{"formula": "MgMnF6", "sg": "R-3", "case": "at 10 GPa", "xc": "evGW0@r²SCAN", "calculated VBM–CBM gap [eV]": 7.48}
{"formula": "CdZnS2", "sg": "P-4m2", "case": "+0.8% biaxial strain in the (110) plane", "xc": "HSE06@PBE", "calculated VBM–CBM gap [eV]": 2.43}
{"formula": "MnPdSeS3", "sg": "Cm", "case": "using the MnNiSeS3 cell parameters", "xc": "DFT-LDA", "net spin moment [μ_B/atom]": 0.39}
{"formula": "CdTlSbS", "sg": "R3m", "xc": "WC", "remark": "doubtful: it includes the strain energy of another functional's geometry", "ΔHf [eV per atom]": -0.12}
{"formula": "FeCo4In5", "sg": "P4/mmm", "xc": "GGA-PBEsol", "net spin moment [μ_B/atom]": 0.33}
{"formula": "tetragonal WO3", "sg": "P4/ncc", "xc": "GGA-PBEsol", "remark": "doubtful: the cell's symmetry or starting geometry may have kept it from a lower structure", "conduction-band effective mass [m0]": 0.24, "experiment": "WO3 (P21/c): electron mass 0.9 m_e (298 K, approximate value)"}
{"formula": "In7GaSe4S4", "sg": "P3m1", "xc": "PET-MAD-S 1.6+D3(BJ) (machine-learned potential)", "average volume per atom [Å³ per atom]": 27.2}
{"formula": "Cu4CdHgSn2Se4Te4", "sg": "Amm2", "xc": "PET-OMat-S (machine-learned potential)", "average volume per atom [Å³ per atom]": 28.2}
{"formula": "SnSeO", "sg": "P31", "case": "+0.5% biaxial strain in the (0001) plane", "xc": "DFT-LDA", "calculated lowest direct band-gap energy E_dir [eV]": 1.217}
{"formula": "TiNb2Ru4Al", "sg": "R-3m", "case": "ε_biax = -2% in the (0001) plane", "xc": "r2SCAN meta-GGA", "DOS near EF (about ±0.2 eV) [states/eV per atom]": 0.309, "strain energy [meV per atom]": 15.76, "mean in-plane stress σ∥ (positive = tensile) [GPa]": -8.838}
{"formula": "VSn2PtS8", "sg": "P2/m", "xc": "vdW-DF-cx", "calculated VBM–CBM gap [eV]": 0.00}
{"formula": "Cr3GaC2", "sg": "P6_3/mmc", "xc": "HSE06 hybrid DFT", "calculated VBM–CBM gap [eV]": 0.00}
{"formula": "Zn2SbTi3O8", "sg": "R-3m", "case": "ε_biax = -1% in the (10-10) plane", "xc": "r2SCAN meta-GGA", "average volume per atom [Å³ per atom]": 11.4}
{"formula": "Cs2AuH5", "sg": "I4mm", "case": "ε_biax = -1% in the (001) plane", "xc": "PBEsol+D4", "average volume per atom [Å³ per atom]": 21.2}
{"formula": "Na2CuAsO4", "sg": "P1", "case": "on the lattice of Ag2CuAsO4", "xc": "HSE06 hybrid DFT", "calculated VBM–CBM gap [eV]": 2.20}
{"formula": "TeSeO4", "sg": "Ima2", "case": "-4.5% biaxial strain parallel to (100), zero out-of-plane strain", "xc": "GGA-PBEsol", "calculated VBM–CBM gap [eV]": 2.44}